First-principles data

formula, space group, system, theory, workfunction [eV]
NbFeGe, Pnma, "(001) surface, 10.5 Å film", hybrid DFT (HSE06), 4.0
AlCuRhSc (110), "F-43m, No. 216", 8.7 Å thin film, SG4, 3.9
ZnAgHf, -, "film with its surfaces parallel to the (100) planes, around 8 Å in thickness, indices relative to the ordered structure's axes, outermost Ag exchanged for Cu", vdW-DF, 3.4
Nb8TaTi2 (110), "C2/m, No. 12", 8.6 Å thin film, r2SCAN+D3(BJ)-ATM, 3.8